DFT results

the AlN(0001)/Sc₃RuC₄ interface was studied in r²SCAN, where its interface energy equals 0.77 J/m². Within r²SCAN, Ti5Si3 on InGaAs2(110) is found to have an interface energy of 0.70 J/m². Within r²SCAN, V3Sb on c-BN(110) is found to have an interface energy of 3.21 J/m². Within r²SCAN, the GaSb(100)/TiB interface is found to have an interface energy of 1.43 J/m².